DFT results

- orthorhombic cobalt ruthenium silicide CoRu$_2$Si$_6$ (#71): PBEsol V/N 13.8 Å3/atom
- (110) orthorhombic W-Co-Ni compound W$_2$CoNi surface (#47), 10.9 Å slab: PBE mean nearest-neighbour distance 2.581 Å, slab thickness between the outermost nuclei 8.642 Å, shortest interatomic distance 2.538 Å
- brookite (TiO$_2$): HSE06 theoretical E$_g$ 3.83 eV; vs measured: band gap 3.0 eV (brookite)
- monoclinic Cu-Al compound CuAl$_3$ (#12), Sn on the Al site (SnAl) (next to 8 Al and 4 Cu), site fraction 1/27: PBEsol unit-cell parameter a 9.138 Å, length of lattice vector b 2.798 Å, c-axis lattice parameter 4.798 Å, mean distance between the dopant and its 12 nearest neighbours 2.892 Å, relative change in volume per atom 1.843 %